When a (311)-oriented Sc2Li2O surface in Fd-3m is calculated with r²SCAN+rVV10, the surface energy per unit area is 0.94 J m⁻².
We ran r2SCAN on a (20-21)-oriented ordered ReGe0.5Si0.5 surface in P-6m2 and found that its surface energy per unit area is 2.24 J m⁻².
When the (100) surface of Ga2Ge2As in I41/amd is calculated with r2SCAN, the surface energy per unit area is 0.87 J m⁻².
We ran r²SCAN+U on a (10-14)-oriented MnMgNa2F6 surface in R3 and found that its surface energy per unit area is 0.72 J m⁻².
We ran r2SCAN on a (101)-oriented NiCoSi surface in C2/m (remark: perhaps lowered by a distortion) and found that its surface energy per unit area is 2.09 J m⁻².
When the (100) facet of DyBi (dysprosium monobismuthide) in Fm-3m is calculated with r2SCAN, the surface energy per unit area is 0.56 J m⁻².
When the (101) surface of BaZn2N2 in I41/amd is calculated with r2SCAN, the surface energy per unit area is 0.82 J m⁻².
When a (01-12)-oriented Al6Sb4Te3 surface in R3 is calculated with r²SCAN+rVV10 (remark: may be polar), the surface energy per unit area is 0.75 J m⁻².